Simulation summary

We ran r²SCAN+D3(BJ) on ordered SnS₁.₅Se₀.₅ (Pmc2₁, #26) and found that its calculated bandgap is 0.99 eV. When ordered Sn₀.₅Ge₀.₅Se₀.₂₅Te₀.₇₅ (Pm, #6) is calculated with GLLB-SC, the CBM effective mass is 0.21 m0. We ran r2SCAN meta-GGA on ordered Hf₀.₅Zr₀.₂₅Ti₀.₂₅O₂ (Pmm2, #25) (at 3 GPa) and found that its volume per atom is 10.6 Å³/atom. We ran r²SCAN+D3(BJ) on ordered Cd₀.₂₅Hg₀.₂₅Zn₀.₅S (P3m1, #156) and found that its CBM effective mass is 0.14 m0.